Within r2SCAN+rVV10, GeSn5N8 [Pm] is found to have a calculated band gap of 0.46 eV.

Within SevenNet-0 (machine-learned potential), ZrNbFe$_4$ [F$\bar{4}$3m] is found to have a heat of formation of -0.25 eV/atom.